First-principles data

r2SCAN + T-matrix and Boltzmann transport gives Be substituting for In (Be(In)) in ZnInGaO4 (space group R3m) (ordered model, q = -1, Be relaxed off-site, without phonon–carrier scattering, n_def = 1×10²⁰ cm⁻³, isotropic average) (remark: this method missed its lab check on dopants that give free carriers; the defect's scattering is probably a little low; the real, disordered material conducts heat much less well) a lattice thermal conductivity κ_L at 300 K including only the force-constant perturbation of the defect of 19.9 W/m-K.